{"formula": "clean Al(111)", "case": "ordered monolayer of the thiol C8H18S (R-SH → RS* + ½ H2, R = octyl), areal density 3.63 nm⁻², 1-molecule supercell", "xc": "r2SCAN+rVV10 on rev-vdW-DF2 geometries", "remark": "not checked against measurements", "work function of the uncoated surface [eV]": 4.17}
{"formula": "clean Ir(111)", "case": "ordered monolayer of the carboxylic acid C5H10O2 (R-COOH → RCOO* + ½ H2, R = butyl), areal density 5.24 nm⁻², 1-molecule supercell", "xc": "optB88-vdW on rev-vdW-DF2 geometries", "remark": "not checked against measurements; noisy by about 0.05 eV", "work function of the uncoated surface [eV]": 5.77}